compound  space group  theory  average distance between P and its 11 nearest neighbours [Å]
Rb$_{8}$K$_{4}$As$_{3}$P  Imm2, No. 44  HSE06  3.659